First-principles data

[r²SCAN] CaCo2GeN (Cmcm, orthorhombic): density = 6.01 g/cm³, energy above competing phases = -1 meV/atom, cohesive energy = 4.55 eV/atom, states at Fermi level = 0.32 per eV per atom
[r2SCAN+rVV10] Sr4Sb2O (I4/mmm): density = 4.35 g/cm³, energy above competing phases = 303 meV/atom, cohesive energy = 3.86 eV/atom
[r²SCAN] PtAsP (P2_13, cubic): density = 9.90 g/cm³, energy above competing phases = 17 meV/atom, cohesive energy = 4.65 eV/atom
[r²SCAN] La12Ni6Pb (Im-3): density = 6.85 g/cm³, energy above competing phases = -9 meV/atom, cohesive energy = 4.41 eV/atom, states at Fermi level = 1.11 per eV per atom
[r²SCAN] C15 LaRu2: density = 9.96 g/cm³, energy above competing phases = 62 meV/atom, cohesive energy = 5.61 eV/atom, states at Fermi level = 1.08 per eV per atom
[r²SCAN] Mn4Al5 (C2/m, monoclinic): density = 4.67 g/cm³, energy above competing phases = 21 meV/atom, cohesive energy = 3.72 eV/atom, states at Fermi level = 0.41 per eV per atom
[r2SCAN+U] Mn5O8 (C2/m, monoclinic): density = 4.89 g/cm³, energy above competing phases = 0 meV/atom [expt.: density = 4.85 g/cm³ (monoclinic, 293 K)]
[r²SCAN] LaVGe3 (P6_3/mmc, hexagonal): density = 6.86 g/cm³, energy above competing phases = -45 meV/atom, cohesive energy = 4.69 eV/atom, states at Fermi level = 0.12 per eV per atom
[r2SCAN+U] LiNbO3-type manganese titanate: density = 4.65 g/cm³, energy above competing phases = 37 meV/atom [expt.: density = 4.68 g/cm³ (LiNbO3 structure (MnTiO3-II))]
[r²SCAN] Ca4Co2NiC5 (C2/m, monoclinic): density = 3.55 g/cm³, energy above competing phases = 67 meV/atom, cohesive energy = 5.19 eV/atom, states at Fermi level = 0.29 per eV per atom
[r²SCAN] LiMn2N3 (Cmc21): density = 4.05 g/cm³, energy above competing phases = 134 meV/atom, cohesive energy = 4.16 eV/atom, states at Fermi level = 0.23 per eV per atom
[r2SCAN+rVV10] MgZnSe2 (P-4m2, tetragonal): density = 4.25 g/cm³, energy above competing phases = 30 meV/atom, cohesive energy = 3.35 eV/atom